{"formula": "Al11IrSr", "sg": "#12", "xc": "r²SCAN", "mean atomic volume [Å3/atom]": 17}
{"formula": "Ir2ZrBa3O9", "sg": "#194", "xc": "r²SCAN", "interband absorption onset energy [eV]": 0.50, "solar absorptivity of the opaque material [%]": 79, "T_lum (film thickness 10 nm) [%]": 69, "width of the hyperbolic region [eV]": 0.00, "mean interband ε″ (800–2500 nm)": 2.8}
{"formula": "Zn3AuSc4", "sg": "#123", "xc": "r²SCAN", "Sc 3d projected DOS at the Fermi level (states/eV per Sc atom)": 1.04, "Au 5d projected DOS at the Fermi level (states/eV per Au atom)": 0.076, "Zn 3d projected DOS at the Fermi level (states/eV per Zn atom)": 0.020}
{"formula": "Na3PaO4", "sg": "Cmmm", "xc": "r²SCAN", "m*_DOS (electrons) [mₑ]": 11, "300 K effective density of conduction-band states N_C [cm⁻³]": 9.8e+20, "energy distance from the lowest conduction band to the next [eV]": 0.40, "m_h* [mₑ]": 2.8, "effective hole mass for density of states calculations [mₑ]": 3.1, "N_V (300 K) [cm⁻³]": 1.4e+20}
{"formula": "TlAgUSe3", "sg": "Cmcm", "xc": "HSE06", "theoretical E_g^dir [eV]": 1.85}
{"formula": "NbPa2Na3N6", "sg": "#12", "xc": "r²SCAN", "NN Nb–N separation [Å]": 2.15, "NN Pa–N separation [Å]": 2.29, "NN Na–N separation [Å]": 2.55}
{"formula": "w-boron arsenide", "xc": "r2SCAN with spin–orbit coupling", "VB spin splitting [meV]": 0.00, "conduction-electron spin splitting [meV]": 0.00, "coefficient α of the linear-in-k spin splitting in the conduction band [eV Å]": 0.09}
{"formula": "In4Ir2Y5", "sg": "#55", "xc": "r²SCAN", "second-order elastic constant C11 [GPa]": 121, "second-order elastic constant C12 [GPa]": 44.6, "second-order elastic constant C13 [GPa]": 61.7, "second-order elastic constant C22 [GPa]": 139, "second-order elastic constant C23 [GPa]": 54.0, "second-order elastic constant C33 [GPa]": 111}
{"formula": "C5H12CuIN2S", "sg": "P-1", "xc": "r2SCAN+rVV10", "average Bader volume of N [Å^3]": 13.4, "average Bader volume of H [Å^3]": 6.2, "average Bader volume of Cu [Å^3]": 14.4, "average Bader volume of C [Å^3]": 9.4, "average Bader volume of S [Å^3]": 26.4, "average Bader volume of I [Å^3]": 49.1}
{"formula": "Mo6TmS8", "sg": "#148", "xc": "r²SCAN", "wavelength of the reflectance dip [nm]": 460, "dip reflectance [%]": 39}
{"formula": "Nb2VFe", "sg": "P4/mmm", "xc": "r²SCAN", "bare plasma frequency ω_pl [eV]": 5.12, "rms Fermi velocity ⟨v_F²⟩^(1/2) [×10⁵ m/s]": 4.18, "ρλ [×10⁻¹⁶ Ω m²]": 8.65, "smallest principal plasma frequency [eV]": 5.06, "largest intraband plasma frequency [eV]": 5.14, "ρ_0λ along the best axis [×10⁻¹⁶ Ω m²]": 8.45}
{"formula": "Zr5AsP4", "sg": "Immm", "xc": "r²SCAN", "ε_1 at 633 nm": -0.32, "imaginary relative permittivity (2nk) at 633 nm": 7.8}
{"formula": "Cs2Er2NpSe6", "sg": "C2/m", "xc": "r2SCAN+rVV10", "effective electron mass in the b direction [mₑ]": 2.4, "electron m* (∥ a) [mₑ]": 5.7}
{"formula": "Fe5IrAl6", "sg": "Cmmm", "xc": "r²SCAN", "theoretical bandgap energy [eV]": 0.0}
{"formula": "Ir2Y2Si", "sg": "#15", "xc": "r²SCAN", "mean atomic volume [Å3/atom]": 20}
{"formula": "Pa2Tl3NaTe6", "sg": "#12", "xc": "HSE06", "theoretical bandgap energy [eV]": 1.3}
{"formula": "MnCuP2S6", "sg": "#5", "xc": "r2SCAN+rVV10", "conduction-band effective mass [mₑ]": 1.60}
{"formula": "VW2", "sg": "I4/mmm", "xc": "r²SCAN", "450 nm reflectance [%]": 54, "550 nm reflectance [%]": 55, "633 nm reflectance [%]": 58, "650 nm reflectance [%]": 58}
{"formula": "IrNi4Ca", "sg": "#65", "xc": "r²SCAN", "resistivity–mean free path product along the worst axis [×10⁻¹⁶ Ω m²]": 14.3, "transport spin polarization [%]": -12}
{"formula": "C12H10Cl2N2", "sg": "P21/c", "xc": "r2SCAN+rVV10 shifted to the HSE06 gap", "photon energy at which the direct absorption coefficient reaches 1 μm⁻¹ [eV]": 4.03, "theoretical onset–gap separation (E_onset − E_gap) [eV]": 0.00, "photon energy at which the direct absorption coefficient reaches 10 μm⁻¹ [eV]": 4.07, "direct-transition absorption coefficient α(589 nm) [per μm]": 0.00, "photovoltaic efficiency limit of a 0.5 μm film from direct optical transitions [%]": 0.0}
{"formula": "PrCaKCl6", "sg": "#163", "xc": "r2SCAN+rVV10", "m*_DOS (electrons) [mₑ]": 8.3, "300 K effective density of conduction-band states N_C [cm⁻³]": 6e+20, "energy distance from the lowest conduction band to the next [eV]": 0.00, "m_h* [mₑ]": 4.0, "effective hole mass for density of states calculations [mₑ]": 7.2, "N_V (300 K) [cm⁻³]": 4.9e+20}
{"formula": "Pt2SrP3", "sg": "#14", "xc": "r²SCAN", "EFG tensor eigenvalue V_zz for Sr [×10²¹ V/m²]": -8.34, "asymmetry parameter of the electric field gradient at Sr": 0.52, "size of the Sr NMR quadrupolar coupling C_Q [MHz]": 61.5, "highest NQR transition frequency for Sr [MHz]": 10.0}
{"formula": "IrZn6", "sg": "Cmmm", "case": "193Ir Mössbauer spectrum", "xc": "r²SCAN", "δ(Ir) relative to metallic Ir [mm/s]": -0.39}
{"formula": "RhV2Te6", "sg": "C2/m", "xc": "r2SCAN+rVV10", "EFG tensor eigenvalue V_zz for Rh [×10²¹ V/m²]": -1.39, "asymmetry parameter of the electric field gradient at Rh": 0.54, "EFG tensor eigenvalue V_zz for V [×10²¹ V/m²]": 2.85, "asymmetry parameter of the electric field gradient at V": 0.23, "size of the V NMR quadrupolar coupling C_Q [MHz]": 3.59, "highest NQR transition frequency for V [MHz]": 0.764}
{"formula": "CoLi4F7", "sg": "#44", "xc": "r2SCAN+U", "NN Li–F separation [Å]": 1.76, "NN Co–F separation [Å]": 1.92}
{"formula": "Ge4Te3S", "sg": "#13", "xc": "HSE06", "theoretical bandgap energy [eV]": 0.7}
{"formula": "Fe3IBr7", "sg": "P1", "xc": "r2SCAN+U+rVV10", "E_hull [meV per atom]": 80, "mass density [g/cm³]": 4.61, "formation energy E_f calculated with spin–orbit coupling (SOC) [eV per atom]": -0.615}
{"formula": "Ga2CuRh4Sc", "sg": "#123", "xc": "r²SCAN", "NN Rh–Cu separation [Å]": 2.58, "NN Rh–Ga separation [Å]": 2.58, "NN Sc–Rh separation [Å]": 2.66}
{"formula": "AlNiAu2", "sg": "#99", "xc": "r²SCAN", "remark": "metallic, and in good metals electrons carry most of the heat", "Pugh's ratio B/G": 4.80, "P-wave velocity V_P [km/s]": 3.89, "sound velocity v_T (shear mode) [km/s]": 1.57, "mean sound speed [km/s]": 1.78, "Debye temperature θ_D [K]": 216, "minimum lattice thermal conductivity κ_min [W/(m K)]": 0.65}
{"formula": "Rh6CaSiSb3", "sg": "#187", "xc": "r²SCAN", "number of 5p electrons per antimony atom in filled states": 3.4, "occupied Sb 5p band centre relative to E_F [eV]": -4.37}
{"formula": "Ruddlesden–Popper Cd2Cs3Cl7", "xc": "r2SCAN+rVV10", "average Bader volume of Cs [Å^3]": 37.5, "average Bader volume of Cd [Å^3]": 15.4, "average Bader volume of Cl [Å^3]": 31.3}
{"formula": "VPaSiO6", "sg": "#149", "xc": "r2SCAN shifted to the HSE06 gap", "index of refraction at 589 nm for light polarized perpendicular to the c-axis": 2.20, "index of refraction along c at a wavelength of 589 nm": 2.22}